| Compound | Case | Functional | Remark | Result |
|---|---|---|---|---|
| amorphous-phase In2O3 | In atom (bonded to 5 O; to 6 O without the defect; 2.31 Å from the defect) at an O vacancy (charge +2; the missing O was bonded to 3 In; nearest metals In at 2.3 Å, In at 2.4 Å, In at 3.3 Å, In at 3.4 Å and In at 4.0 Å) | r2SCAN | such values missed their lab check, which had only other elements; a learned potential made the glass; includes a lasting rearrangement of the glass; the sign means little, as η is near 1 | quadrupole coupling C_Q of ¹¹⁵In 215 MHz; field-gradient asymmetry η 0.96 |
| aqueous deprotonation reaction [Mg(NO3)(H2O)5]⁺ → [Mg(NO3)(OH)(H2O)4] + H⁺ | ligand, in any protonation state: nitrate | ωB97M-V/C-PCM//B3LYP-D4 with no outer waters and a literature proton hydration energy | the same calculation in ωB97M-V/SMD missed its lab check | pKa at 25 °C 11.6 |